We ran B2GP-PLYP-D3(BJ)//ωB97X-D3(BJ) on gaseous Ta(OMe)5 (name: pentamethoxotantalum) (remark: not checked against measurements) and found that its vertical IP is 9.76 eV and its adiabatic IE is 8.24 eV.

We ran PBE0-D3(BJ)//ωB97X-D3(BJ) on gaseous TaFCl2 (name: dichlorofluorotantalum) (remark: not checked against measurements; a ground state's spin is unsure) and found that its vertical IP is 7.83 eV, its adiabatic IE is 7.70 eV, its E(neutral) − E(anion) with both at the neutral equilibrium geometry is 1.00 eV and its adiabatic electron affinity (AEA) is 1.13 eV.

We ran PBE0-D3(BJ)//ωB97X-D3(BJ) on gaseous 1,3-C4H6 (name: 1,3-butadiene) and found that its vertical IP is 8.90 eV and its adiabatic IE is 8.68 eV.

When gaseous BMe2(O2CH) (name: (formato)dimethylborane) is calculated with r2SCAN-D4//ωB97X-D3(BJ) (remark: not checked against measurements), the vertical IP is 10.69 eV and the adiabatic IE is 9.58 eV.

When gaseous GaMe2(OH2) (name: aquadimethylgallium) is calculated with PBE0-D3(BJ)//ωB97X-D3(BJ) (remark: not checked against measurements), the vertical IP is 6.34 eV, the adiabatic IE is 5.07 eV, the E(neutral) − E(anion) with both at the neutral equilibrium geometry is 0.26 eV, the EA (adiabatic, anion made up of loosely associated fragments) is 1.11 eV and the VDE (fragmented anion, loosely held together) is 1.64 eV.

When gaseous GaH(NEtMe) (name: (ethylmethylamido)hydridogallium) is calculated with CCSD(T)//ωB97X-D3(BJ) (remark: not checked against measurements), the vertical IP is 7.52 eV, the adiabatic IE is 6.30 eV, the E(neutral) − E(anion) with both at the neutral equilibrium geometry is 0.78 eV, the adiabatic electron affinity (AEA) is 1.36 eV and the vertical detachment energy (VDE) of the anion is 1.72 eV.

When gaseous Co(O)H (name: hydridooxocobalt) is calculated with ωB97M-V//ωB97X-D3(BJ) (remark: not checked against measurements), the vertical IP is 10.98 eV, the E(neutral) − E(anion) with both at the neutral equilibrium geometry is 2.39 eV, the adiabatic electron affinity (AEA) is 2.41 eV and the vertical detachment energy (VDE) of the anion is 2.46 eV.

When gaseous Ni(CO)2(PH3) (name: dicarbonyl(phosphine)nickel) is calculated with PBE0-D3(BJ)//ωB97X-D3(BJ) (remark: not checked against measurements; the double hybrid and the other functionals disagree), the vertical IP is 7.62 eV, the adiabatic IE is 7.08 eV and the E(neutral) − E(anion) with both at the neutral equilibrium geometry is 0.44 eV.

When gaseous SiHBr2 (name: dibromosilyl radical) is calculated with B2GP-PLYP-D3(BJ)//ωB97X-D3(BJ) (remark: not checked against measurements), the vertical IP is 8.62 eV, the E(neutral) − E(anion) with both at the neutral equilibrium geometry is 1.58 eV, the adiabatic electron affinity (AEA) is 2.47 eV and the vertical detachment energy (VDE) of the anion is 3.17 eV.

We ran r2SCAN-D4//ωB97X-D3(BJ) on gaseous Rh(PF3)3 (name: tris(trifluorophosphine)rhodium) (remark: not checked against measurements) and found that its vertical IP is 8.23 eV, its adiabatic IE is 7.38 eV, its E(neutral) − E(anion) with both at the neutral equilibrium geometry is 2.17 eV, its adiabatic electron affinity (AEA) is 3.19 eV and its vertical detachment energy (VDE) of the anion is 4.07 eV.

When gaseous SiCl2(NMe3) (name: dichloro(trimethylamine)silicon) is calculated with ωB97M-V//ωB97X-D3(BJ) (remark: not checked against measurements), the vertical IP is 8.18 eV, the adiabatic IE is 7.42 eV, the EA (adiabatic, anion made up of loosely associated fragments) is 0.06 eV and the VDE (fragmented anion, loosely held together) is 2.88 eV.

When gaseous SbS (name: antimony monosulfide) is calculated with r2SCAN-D4//ωB97X-D3(BJ) (remark: not checked against measurements), the vertical IP is 7.81 eV, the adiabatic IE is 7.82 eV, the E(neutral) − E(anion) with both at the neutral equilibrium geometry is 1.68 eV, the adiabatic electron affinity (AEA) is 1.85 eV and the vertical detachment energy (VDE) of the anion is 1.87 eV.

We ran ωB97M-V//ωB97X-D3(BJ) on gaseous IrCl3(NH2) (name: amidotrichloroiridium) (remark: not checked against measurements) and found that its vertical IP is 9.86 eV, its adiabatic IE is 9.06 eV and its E(neutral) − E(anion) with both at the neutral equilibrium geometry is 3.51 eV.

When gaseous GaMe3(NHMe2) (name: (dimethylamine)trimethylgallium) is calculated with ωB97M-V//ωB97X-D3(BJ) (remark: not checked against measurements), the vertical IP is 8.75 eV and the adiabatic IE is 7.69 eV.

When gaseous InMe(NCO) (name: (isocyanato)(methyl)indium) is calculated with CCSD(T)//ωB97X-D3(BJ) (remark: not checked against measurements), the vertical IP is 7.95 eV, the adiabatic IE is 6.99 eV, the E(neutral) − E(anion) with both at the neutral equilibrium geometry is 1.87 eV, the adiabatic electron affinity (AEA) is 2.32 eV and the vertical detachment energy (VDE) of the anion is 2.60 eV.

When gaseous B(SiCl3)Cl2 (name: dichloro(trichlorosilyl)borane) is calculated with PBE0-D3(BJ)//ωB97X-D3(BJ) (remark: not checked against measurements), the vertical IP is 10.43 eV, the adiabatic IE is 9.72 eV, the E(neutral) − E(anion) with both at the neutral equilibrium geometry is 1.19 eV, the adiabatic electron affinity (AEA) is 1.69 eV and the vertical detachment energy (VDE) of the anion is 2.17 eV.

We ran CCSD(T)//ωB97X-D3(BJ) on gaseous GeMe(vinyl) (name: methyl(vinyl)germanium) (remark: not checked against measurements) and found that its vertical IP is 8.41 eV, its adiabatic IE is 7.94 eV, its E(neutral) − E(anion) with both at the neutral equilibrium geometry is 0.60 eV, its adiabatic electron affinity (AEA) is 0.77 eV and its vertical detachment energy (VDE) of the anion is 0.83 eV.

When gaseous CuCl(C2H4) (name: chloro(ethylene)copper) is calculated with r2SCAN-D4//ωB97X-D3(BJ) (remark: not checked against measurements), the vertical IP is 9.33 eV, the E(neutral) − E(anion) with both at the neutral equilibrium geometry is 0.16 eV, the adiabatic electron affinity (AEA) is 0.57 eV and the vertical detachment energy (VDE) of the anion is 1.39 eV.

When gaseous CI (name: iodomethylidyne radical) is calculated with r2SCAN-D4//ωB97X-D3(BJ) (remark: not checked against measurements), the vertical IP is 8.79 eV, the E(neutral) − E(anion) with both at the neutral equilibrium geometry is 1.60 eV, the adiabatic electron affinity (AEA) is 1.87 eV and the vertical detachment energy (VDE) of the anion is 2.08 eV.

We ran ωB97M-V//ωB97X-D3(BJ) on gaseous AlH2(OH2) (name: aquadihydridoaluminium) (remark: not checked against measurements) and found that its vertical IP is 6.58 eV, its adiabatic IE is 5.45 eV, its EA (adiabatic, anion made up of loosely associated fragments) is 1.01 eV and its VDE (fragmented anion, loosely held together) is 1.92 eV.

When gaseous PbI2 (name: lead diiodide) is calculated with PBE0-D3(BJ)//ωB97X-D3(BJ) (remark: not checked against measurements), the vertical IP is 8.76 eV, the adiabatic ionisation energy to the rearranged cation is 8.51 eV and the adiabatic electron affinity (AEA) is 1.95 eV.

We ran PBE0-D3(BJ)//ωB97X-D3(BJ) on gaseous Pt(CO)2(PF3) (name: dicarbonyl(trifluorophosphine)platinum) (remark: not checked against measurements) and found that its vertical IP is 9.31 eV, its adiabatic IE is 8.36 eV, its E(neutral) − E(anion) with both at the neutral equilibrium geometry is 1.27 eV, its adiabatic electron affinity (AEA) is 1.57 eV and its vertical detachment energy (VDE) of the anion is 1.73 eV.

When gaseous In(CF3)3 (name: tris(trifluoromethyl)indium) is calculated with r2SCAN-D4//ωB97X-D3(BJ) (remark: not checked against measurements), the vertical IP is 10.38 eV, the adiabatic IE is 9.29 eV, the E(neutral) − E(anion) with both at the neutral equilibrium geometry is 1.46 eV, the adiabatic electron affinity (AEA) is 2.46 eV and the vertical detachment energy (VDE) of the anion is 3.37 eV.

When gaseous Ta(OH)3 (name: trihydroxotantalum) is calculated with B2GP-PLYP-D3(BJ)//ωB97X-D3(BJ) (remark: not checked against measurements), the vertical IP is 6.36 eV and the adiabatic IE is 6.25 eV.

When gaseous Ta(NtBu)(NH2) (name: amido(tert-butylimido)tantalum) is calculated with B2GP-PLYP-D3(BJ)//ωB97X-D3(BJ) (remark: not checked against measurements; spin-contaminated), the vertical IP is 6.20 eV, the adiabatic IE is 6.11 eV, the E(neutral) − E(anion) with both at the neutral equilibrium geometry is 0.49 eV and the adiabatic electron affinity (AEA) is 0.77 eV.

When gaseous PMe2(SMe) (name: (methanethiolato)dimethylphosphine) is calculated with ωB97M-V//ωB97X-D3(BJ) (remark: not checked against measurements), the vertical IP is 8.49 eV and the adiabatic IE is 7.74 eV.

We ran B2GP-PLYP-D3(BJ)//ωB97X-D3(BJ) on gaseous SiCpMe (name: (cyclopentadienyl)(methyl)silicon) (remark: not checked against measurements) and found that its vertical IP is 7.89 eV, its adiabatic IE is 7.14 eV, its adiabatic EA with rearrangement of the anion is 0.29 eV and its vertical detachment energy (VDE) of the structurally rearranged anion is 0.89 eV.

When gaseous SO2 (name: sulfur dioxide) is calculated with r2SCAN-D4//ωB97X-D3(BJ) (remark: this method's mean absolute error is over its lab check's limit), the vertical IP is 12.22 eV and the adiabatic electron affinity (AEA) is 1.29 eV.

We ran B2GP-PLYP-D3(BJ)//ωB97X-D3(BJ) on gaseous InCl(NEt2) (name: chloro(diethylamido)indium) (remark: not checked against measurements) and found that its vertical IP is 8.36 eV, its E(neutral) − E(anion) with both at the neutral equilibrium geometry is 1.47 eV, its adiabatic electron affinity (AEA) is 2.47 eV and its vertical detachment energy (VDE) of the anion is 3.09 eV.

We ran ωB97M-V//ωB97X-D3(BJ) on gaseous Ti(O)H2 (name: dihydridooxotitanium) (remark: not checked against measurements) and found that its vertical IP is 10.76 eV, its E(neutral) − E(anion) with both at the neutral equilibrium geometry is 1.34 eV, its adiabatic electron affinity (AEA) is 1.80 eV and its vertical detachment energy (VDE) of the anion is 2.13 eV.

When gaseous CFBr2I (name: dibromofluoroiodomethane) is calculated with B2GP-PLYP-D3(BJ)//ωB97X-D3(BJ), the vertical IP is 9.78 eV and the adiabatic IE is 9.62 eV.

When gaseous PtBr2(CO)2 (name: dibromodicarbonylplatinum) is calculated with ωB97M-V//ωB97X-D3(BJ) (remark: not checked against measurements), the vertical IP is 9.62 eV, the adiabatic IE is 9.15 eV, the E(neutral) − E(anion) with both at the neutral equilibrium geometry is 1.13 eV, the adiabatic electron affinity (AEA) is 2.03 eV and the vertical detachment energy (VDE) of the anion is 2.95 eV.